Calculated properties

[vdW-DF-cx] Ba2In in Pnma, (100) surface, 11.7 Å film: E_vac − E_F = 0.7 eV
[DFT (PBEsol)] Ba-Sr-Ca compound Ba6Sr8Ca in R-3, #148, (0001)-oriented surface, 8.5 Å slab: E_vac − E_F = 2.6 eV
[r2SCAN+D3(BJ)-ATM] tantalum sulfide Ta2S, vanadium dopant on a Ta site (13-fold site) in a sheet, x_V = 6.25% (remark: doubtful): E_vac − E_F = 4.0 eV
[r2SCAN meta-GGA] iron silicide Fe5Si in P-3m1, #164, (10-10)-oriented surface, 10.2 Å slab: E_vac − E_F = 4.2 eV
[r2SCAN+rVV10] strontium cobalt antimonide SrCo2Sb2 in I4/mmm, #139, (101)-oriented surface, 12.0 Å slab: E_vac − E_F = 4.7 eV
[DFT (PBEsol)] Ru-Rh-Co compound Ru2RhCo3 in P3m1, #156, (11-20)-oriented surface, 7.9 Å slab: E_vac − E_F = 4.5 eV
[HSEsol] Zn-Ga-Al compound ZnGa4Al5 in P2/m, #10, (110)-oriented surface, 4.1 Å slab (remark: doubtful): E_vac − E_F = 4.2 eV
[HISS] Ru-Zn compound RuZn4 in I4/m, #87, (110)-oriented surface, 17.7 Å slab: E_vac − E_F = 3.4 eV
[r2SCAN meta-GGA] Hf-Co-Ga compound HfCo6Ga5 in Cmmm, #65, (010)-oriented surface, 6.1 Å slab (remark: doubtful): E_vac − E_F = 4.9 eV
[DFT-LDA] KCuFCl2(100) surface in I4/mcm, #140, 3.5 Å slab: E_vac − E_F = 6.5 eV
[DFT-LDA] NiCuIn4 in P4/mmm, (101) surface, 10.7 Å film: E_vac − E_F = 4.3 eV
[r2SCAN meta-GGA] titanium cobalt germanide TiCo4Ge6 in I-42m, #121, (100)-oriented surface, 9.1 Å slab: E_vac − E_F = 4.5 eV
[DFT (PBEsol)] Sc3SiN(100) surface in P4/mbm, #127, 9.1 Å slab: E_vac − E_F = 2.4 eV
[r2SCAN meta-GGA] Pt-Zn-In compound PtZnIn in F-43m, #216, (110)-oriented surface, 10.9 Å slab: E_vac − E_F = 4.4 eV
[DFT (PBEsol)] Ti-Rh-Cu compound Ti2Rh3Cu, (10-10)-cut slab, approx. thickness: 7 Å, orientation: {211} (parent cubic basis), substitution: Au for outermost Cu: E_vac − E_F = 4.4 eV
[SG4] Ta2AuAl, (110) film, about 8 Å thick: E_vac − E_F = 4.5 eV